Compound, Case, Functional, Remark, Result
CH3CHNHCH3* dissociation to CH3CNHCH3* + H* at the (111) surface of iridium, -, harmonic transition-state theory on r²SCAN+rVV10//rev-vdW-DF2, the same calculation in rev-vdW-DF2 missed its lab check on barriers, "lg(k_fwd/s⁻¹) at 200 °C 10.0; lg(k_fwd/s⁻¹) at 300 °C 10.5; lg(k_fwd/s⁻¹) at 400 °C 10.9; log10 k_b (s⁻¹ per site, unit coverages) at 300 °C 6.5"
dissociation of adsorbed CH3C(CH2)(CH3)N into adsorbed CH3C(CH3)N and CH2 on the Al-terminated Al3Ta(110) surface, -, harmonic transition-state theory on RPBE//rev-vdW-DF2, -, "lg(k_fwd/s⁻¹) at 200 °C 3.9; lg(k_fwd/s⁻¹) at 300 °C 5.6; lg(k_fwd/s⁻¹) at 400 °C 6.8; log10 k_b (s⁻¹ per site, unit coverages) at 300 °C -0.7"
the reaction Al(CH3)Cl* → AlCl* + CH3* on Ru(0001), -, harmonic transition-state theory on optB88-vdW//rev-vdW-DF2, the same calculation in rev-vdW-DF2 missed its lab check on barriers; no saddle was found on the path, "lg(k_fwd/s⁻¹) at 200 °C 9.9; lg(k_fwd/s⁻¹) at 300 °C 10.5; lg(k_fwd/s⁻¹) at 400 °C 10.9; log10 k_b (s⁻¹ per site, unit coverages) at 300 °C 9.1"
the reaction CH3CH2CH2* → CH3CHCH2* + H* on Al-terminated Al3Ti(110), -, harmonic transition-state theory on optB88-vdW//rev-vdW-DF2, the same calculation in rev-vdW-DF2 missed its lab check on barriers, "lg(k_fwd/s⁻¹) at 200 °C 2.0; lg(k_fwd/s⁻¹) at 300 °C 3.9; lg(k_fwd/s⁻¹) at 400 °C 5.2; log10 k_b (s⁻¹ per site, unit coverages) at 300 °C 8.4"
surface reaction CH3CH2C(O)CHCHCCHCH(ads) + O(ads) → CH3CH2C(O)CCHCCHCH(ads) + OH(ads) on Mo(110), -, harmonic transition-state theory on optB88-vdW//rev-vdW-DF2, the same calculation in rev-vdW-DF2 missed its lab check on barriers, "log10 of the forward rate coefficient in s⁻¹ per surface site at 200 °C, for unit coverages of the reactants -1.4; log10 of the forward rate coefficient in s⁻¹ per surface site at 300 °C, for unit coverages of the reactants 1.2; log10 of the forward rate coefficient in s⁻¹ per surface site at 400 °C, for unit coverages of the reactants 3.0; log10 k_b (s⁻¹ per site, unit coverages) at 300 °C 6.5"
the reaction C2H5* → C2H4* + H* on Al-terminated θ-CuAl2(001) precovered with 10.9 O per nm², 1.46 nm² cell, harmonic transition-state theory on r²SCAN+rVV10//rev-vdW-DF2, the same calculation in rev-vdW-DF2 missed its lab check on clean surfaces' barriers; the surface itself rearranges; an adsorbed state may be short-lived; the layer has a lower arrangement that the search missed; may include a further rebuilding of the surface, lg(k_fwd/s⁻¹) at 200 °C -1.1; lg(k_fwd/s⁻¹) at 300 °C 1.3; lg(k_fwd/s⁻¹) at 400 °C 3.0
the reaction Hacac* → acac* + H* on Si-terminated MnP-type RhSi(011) (axes b < a < c), "Hacac: acetylacetone (enol), acac: acetylacetonate", harmonic transition-state theory on r²SCAN+rVV10//rev-vdW-DF2, "the same calculation in rev-vdW-DF2 missed its lab check on barriers; the barrier may be too low, as DFT didn't follow the whole path", "lg(k_fwd/s⁻¹) at 200 °C 9.6; lg(k_fwd/s⁻¹) at 300 °C 10.1; lg(k_fwd/s⁻¹) at 400 °C 10.4; log10 k_b (s⁻¹ per site, unit coverages) at 300 °C 5.2; common logarithm of the reaction probability per molecule striking the surface from the gas at 300 °C 0.0"
O transfer to the surface (RuO4* → RuO3* + O*) on the Al-terminated RuAl(100) slab with a preadsorbed Ru layer of 22.3 atoms nm⁻², in-plane cell area 1.07 nm², harmonic transition-state theory on r²SCAN+rVV10//rev-vdW-DF2, "the same calculation in rev-vdW-DF2 missed its lab check on clean surfaces' barriers; the program warned about an electronic state; it may split as it lands; the surface itself rearranges; the layer rearranges into a lower form than its reference; the layer is metastable; may be too fast, as any rise to the separated fragments isn't counted", lg(k_fwd/s⁻¹) at 200 °C -3.0; lg(k_fwd/s⁻¹) at 300 °C -0.1; lg(k_fwd/s⁻¹) at 400 °C 2.0
dissociation of adsorbed AlF3 into adsorbed AlF2 and F on the Al/Ni-terminated NiAl(110) surface, -, harmonic transition-state theory on RPBE//rev-vdW-DF2, no saddle was found on the path, "lg(k_fwd/s⁻¹) at 200 °C 7.2; lg(k_fwd/s⁻¹) at 300 °C 8.5; lg(k_fwd/s⁻¹) at 400 °C 9.4; log10 k_b (s⁻¹ per site, unit coverages) at 300 °C 12.8; common logarithm of the reaction probability per molecule striking the surface from the gas at 300 °C 0.0"
surface reaction WCl* + H* → W* + HCl* on the Si-terminated tetragonal WSi2(112) surface, -, harmonic transition-state theory on optB88-vdW//rev-vdW-DF2, "the same calculation in rev-vdW-DF2 missed its lab check on barriers; only an estimate, as no saddle converged", "log10 of the forward rate coefficient in s⁻¹ per surface site at 200 °C, for unit coverages of the reactants -16.3; log10 of the forward rate coefficient in s⁻¹ per surface site at 300 °C, for unit coverages of the reactants -11.0; log10 of the forward rate coefficient in s⁻¹ per surface site at 400 °C, for unit coverages of the reactants -7.3; log10 k_b (s⁻¹ per site, unit coverages) at 300 °C 12.6"
reaction CH* → C* + H* on Si-terminated hexagonal MoSi2(10-11), -, harmonic transition-state theory on RPBE//rev-vdW-DF2, -, "lg(k_fwd/s⁻¹) at 200 °C -3.3; lg(k_fwd/s⁻¹) at 300 °C -0.4; lg(k_fwd/s⁻¹) at 400 °C 1.6; log10 k_b (s⁻¹ per site, unit coverages) at 300 °C 1.1"
scission of surface-bound B2 to 2 surface-bound B atoms on the Co/Si termination of CoSi(100), -, harmonic transition-state theory on r²SCAN+rVV10//rev-vdW-DF2, "the same calculation in rev-vdW-DF2 missed its lab check on barriers; the surface itself rearranges; the saddle has no imaginary mode on a rigid slab; a lower path, on which other bonds change too, may exist; the barrier may be far too high, as the path may not begin at the reactant's lowest pose; the slab's lower magnetic state isn't used", lg(k_fwd/s⁻¹) at 200 °C -8.7; lg(k_fwd/s⁻¹) at 300 °C -4.9; lg(k_fwd/s⁻¹) at 400 °C -2.2